Computed values

Hf0.5Zr0.5O2:Ga (Pca2₁, 12.5% cation-site substitution, 3.12% of O sites vacant for charge balance), (001) film at -2% biaxial strain, one quasi-random Hf14Zr14Ga4O62 cell, single domain, axis 1 the long one and 3 along the polarization as counted from fluorite
functional: r²SCAN
remark: not checked against measurements
piezoelectric stress coefficient e33: -0.90 C m⁻²
piezoelectric stress coefficient e31: -1.22 C m⁻²
piezoelectric stress coefficient e32: -1.67 C m⁻²
piezoelectric stress coefficient e15: -0.09 C m⁻²
piezoelectric stress coefficient e24: 0.66 C m⁻²

clean (100) surface of TiN, full inhibitor layer of butylamine (bound by BuNH2 → C4H10N* + ½ H2), 1.78 nm² cell, 5.6 molecules per nm²
functional: r²SCAN+rVV10
work function: 2.85 eV

polar orthorhombic (Pca21) HfO2, (001) film at 0% biaxial strain, single domain, axis 1 the long one and 3 along the polarization as counted from fluorite
functional: r²SCAN
remark: not checked against measurements
elastic modulus C11: 391 GPa
elastic modulus C22: 419 GPa
elastic modulus C33: 411 GPa
elastic modulus C23: 134 GPa
elastic modulus C13: 112 GPa
elastic modulus C12: 149 GPa

cubic aluminum arsenide (F-43m, No. 216), intrinsic-type stacking fault on the (111) plane, under 3% tensile strain along the plane's normal, counting the work against that constant stress
functional: HSE06 on r²SCAN geometries
fault-induced potential step ΔV (electron potential energy), crossing towards the cation face: 0.040 eV

the gas-phase dissociative ionization e⁻ + CF2ClBr → CF2Cl⁺ + Br + 2 e⁻
functional: ωB97M-V//ωB97X-D3(BJ)
0 K thermochemical limit for the reaction: 11.12 eV

loss of H⁺ from [Ni(OH)(H2O)5]⁺ to give [Ni(OH)2(H2O)4] in water
functional: ωB97M-V/SMD//B3LYP-D4 with 12 explicit outer waters
remark: this method missed its lab check; the method's mean absolute error on like measurements is 1.6 log units
ionisation constant pKa at 25 °C: 10.7
standard reaction Gibbs energy at 25 °C: 61.2 kJ/mol

4-atom rhodium cluster on the α-cristobalite SiO2(101) surface functionalized with 4.9 Si-CH3 groups/nm², lowest heaped or upright form
functional: r²SCAN+rVV10
minimum Rh-Rh interatomic distance in the cluster: 2.41 Å
min. distance to a surface hydrogen atom: 1.85 Å
Bader charge transfer from the cluster to the support (positive when the cluster loses electrons): 0.09 e
Hirshfeld-partitioned net spin moment on the supported cluster: 0.1 Bohr magnetons
E_adh, frozen free-cluster reference (positive = bound): 2.04 eV

surface reaction C2H4_ads → CH2CH_ads + H_ads on single-crystal Pt(111)
functional: RPBE//rev-vdW-DF2
remark: not checked against measurements
ΔE_r (each adsorbed species calculated separately): 0.21 eV

Si + Y system (two neutral atoms in free space), lowest electronic state found
functional: scalar-relativistic r²SCAN
highest occupied molecular orbital (HOMO) energy at r = 1.1 Å: -2.93 eV
highest occupied molecular orbital (HOMO) energy at r = 1.2 Å: -2.44 eV
highest occupied molecular orbital (HOMO) energy at r = 1.3 Å: -3.23 eV
highest occupied molecular orbital (HOMO) energy at r = 1.4 Å: -3.31 eV
highest occupied molecular orbital (HOMO) energy at r = 1.5 Å: -3.39 eV
highest occupied molecular orbital (HOMO) energy at r = 1.6 Å: -3.48 eV

(21-33) twin grain boundary in WC-structured WC
functional: RPBE
remark: not checked against measurements
grain boundary formation energy: 3.561 J/m2

α-Ti (P63/mmc), F migration by the interstitial mechanism, path: the lowest for long-range travel
functional: GGA-PBEsol
remark: it may have changed its form; this method missed its lab check
activation energy for migration in the most favorable orientation, uniaxially stressed along [100] to -1% strain: 1.334 eV

Zr2NiAs2 (P63/mmc), r2SCAN structure
functional: r²SCAN with spin–orbit coupling
⟨v_F⟩: 4.88 ×10⁵ m/s